DFT results

BiIn2Zn (space group P4/mmm, No. 123)
functional: r²SCAN+rVV10
interband contribution to ε_2 at 0.5 eV: 58
interband contribution to ε_2 at 0.75 eV: 89
interband contribution to ε_2 at 1 eV: 102
interband contribution to ε_2 at 1.25 eV: 77
interband contribution to ε_2 at 1.5 eV: 45
interband contribution to ε_2 at 2 eV: 21

RbLi4Cu3F12 (space group Im-3)
functional: r²SCAN
minimum copper–fluorine bond distance d_min: 1.85 Å
minimum lithium–fluorine bond distance d_min: 2.05 Å
minimum rubidium–fluorine bond distance d_min: 2.78 Å

K3RhO3 (space group P-1)
functional: r²SCAN shifted to the HSE06 gap
long-wavelength limit of the optical refractive index n_∞: 1.83
electronic contribution to the dielectric constant: 3.37
refractive index at 589 nm: 1.91
long-wavelength birefringence: 0.192
birefringence at 589 nm: 0.226
lowest photon energy with direct absorption coefficient α_dir ≥ 1 μm⁻¹: 2.67 eV

Cr6GaAl (space group Pm-3)
functional: r²SCAN
per-atom electron population of the occupied Al(3p) states: 2.6
occupied Al 3p band center relative to the Fermi level: -3.35 eV